Formula  System  Functional  Remark  Mean Bader charge on La atoms [e]  Mean Bader charge on Hf atoms [e]  Mean Bader charge on Zr atoms [e]  Mean Bader charge on O atoms [e]
tetragonal Hf0.5Zr0.5O2 in P42/nmc with La at 6.25% of the cation sites, compensating O vacancies at 1.56% and non-compensating O vacancies at 3.12% of the O sites  no applied stress, one SQS realization with cell contents Hf15Zr15La2O61  r2SCAN+rVV10  the tetragonal cell is distorted, and is tetragonal only on average  2.14  2.68  2.59  -1.36